First-principles data

[DFT-r2SCAN] Ho3TaO7 [C2221] (remark: 4f moments left out): net magnetic moment = 0.00 μB/atom
[DFT-HSE06] triclinic Ba3Al3N5 [P-1]: net magnetic moment = 0.00 μB/atom
[rev-vdW-DF2] trigonal LiHf3Se6 [P-3m1]: net magnetic moment = 0.00 μB/atom
[DFT-r2SCAN] spinel cobalt orthotitanate [Fd-3m]: net magnetic moment = 0.86 μB/atom
[r2SCAN+rVV10] rhombohedral K3GdI3Br3 [R3] (remark: the magnetic order is undecided): net magnetic moment = 0.70 μB/atom
[DFT-r2SCAN] α-Mg3Bi2 [P-3m1]: net magnetic moment = 0.00 μB/atom
[r2SCANh] triclinic Ca16MnSn15O48 [P-1] (remark: the magnetic order is undecided): net magnetic moment = 0.04 μB/atom
[DFT-r2SCAN] orthorhombic CuCrHfSe4 [Imma]: net magnetic moment = 0.00 μB/atom
[r2SCAN+U] Cu23CrO24 [P-1]: net magnetic moment = 0.00 μB/atom
[DFT-r2SCAN] Mn2GaB2 [Cmmm]: net magnetic moment = 0.00 μB/atom
[DFT-r2SCAN] Ni4Ge3Si [P21/m]: net magnetic moment = 0.00 μB/atom
[DFT-r2SCAN] hexagonal La3MgBi5 [P63/mcm]: net magnetic moment = 0.00 μB/atom
[DFT-r2SCAN] monoclinic Cd2Si(P2O7)2 [C2/c]: net magnetic moment = 0.00 μB/atom
[DFT-HSE06] Al2AsP [P-4m2]: net magnetic moment = 0.00 μB/atom
[HSE06+D3] tetragonal MgHg4Te5 [I-4]: net magnetic moment = 0.00 μB/atom
[DFT-r2SCAN] LaNb2Ge2 [I4/mmm]: net magnetic moment = 0.00 μB/atom
[r2SCAN+rVV10] rhombohedral DySbTe2Se [R-3m] (remark: 4f moments left out): net magnetic moment = 0.00 μB/atom
[HSEsol] triclinic Cs8Sm7Ge8SbSe32 [P1] (remark: 4f moments left out): net magnetic moment = 0.00 μB/atom
[PBE0] MgTa2O6 [P42/mnm]: net magnetic moment = 0.00 μB/atom
[r2SCAN+U] wolframite-type iron vanadate [P2/c]: net magnetic moment = 0.00 μB/atom
[r2SCAN+rVV10] tetragonal Cd3BeS4 [I-42m]: net magnetic moment = 0.00 μB/atom
[DFT-r2SCAN] monoclinic RhRuS4 [P21/c]: net magnetic moment = 0.00 μB/atom
[DFT-HSE06] cubic Ca6ZrO8 [Fm-3m]: net magnetic moment = 0.00 μB/atom
[DFT-r2SCAN] Fe5Ni4 [I4/mmm]: net magnetic moment = 1.89 μB/atom
[DFT-r2SCAN] triclinic Sr4SiN4 [P-1]: net magnetic moment = 0.00 μB/atom
[r2SCAN+rVV10] antiperovskite Y3TlC: net magnetic moment = 0.00 μB/atom
[DFT-r2SCAN] tetragonal CaCo2Si3 [I4/mmm]: net magnetic moment = 0.00 μB/atom
[DFT-HSE06] MgCd2Se3 [Imm2]: net magnetic moment = 0.00 μB/atom
[r2SCAN+rVV10] monoclinic CaMnI4 [C2/m]: net magnetic moment = 0.00 μB/atom
[DFT-r2SCAN] tetragonal Y2Cu2Cd [P4/mbm] (remark: the magnetic order is undecided): net magnetic moment = 0.06 μB/atom
[DFT-r2SCAN] orthorhombic W15Ru48Ir [Fmm2]: net magnetic moment = 0.00 μB/atom
[DFT-r2SCAN] monoclinic europium thiosilicate [P21/m]: net magnetic moment = 2.00 μB/atom